DFT results

We ran DFT (LDA) on Cu2CrSe4 (C2) and found that its electronic DOS in a window of about ±0.4 eV centered on the Fermi energy is 0.458 states/eV per atom and its highest spin moment of any atom is 0.001 Bohr magnetons.
We ran DFT-PBEsol on SnCo$_{3}$Y$_{3}$ (Cmcm) and found that its electronic DOS in a window of about ±0.4 eV centered on the Fermi energy is 0.962 states/eV per atom, its spin polarization near the Fermi level is -10.26 % and its highest spin moment of any atom is 0.619 Bohr magnetons.
When Fe$_{11}$Si (Cmmm) (spin polarisation off) is calculated with PBEsol+SOC, the electronic DOS in a window of about ±0.4 eV centered on the Fermi energy is 1.584 states/eV per atom and the relative energy vs. the run started from ferromagnetic order is 79.76 meV per Fe atom.
When Al$_{3}$NiRhPt (I4/mmm) is calculated with optB88-vdW, the electronic DOS in a window of about ±0.4 eV centered on the Fermi energy is 0.380 states/eV per atom.
When VSeTe (P$\bar{3}$m1) is calculated with r2SCAN+D3(BJ), the electronic DOS in a window of about ±0.4 eV centered on the Fermi energy is 0.337 states/eV per atom, the spin polarization near the Fermi level is 24.72 % and the highest spin moment of any atom is 1.259 Bohr magnetons.
We ran HSEsol on GaAl$_{2}$Ir$_{3}$Sr$_{3}$Ba$_{3}$ (Cm) and found that its electronic DOS in a window of about ±0.4 eV centered on the Fermi energy is 0.657 states/eV per atom.
When Au$_{2}$Sr$_{4}$O (P2$_{1}$/m) is calculated with vdW-DF-C09, the electronic DOS in a window of about ±0.4 eV centered on the Fermi energy is 0.443 states/eV per atom.
We ran optB88-vdW on Mo$_{3}$VS$_{7}$Se (Cm) (-3% [001] uniaxial strain) and found that its electronic DOS in a window of about ±0.4 eV centered on the Fermi energy is 0.328 states/eV per atom.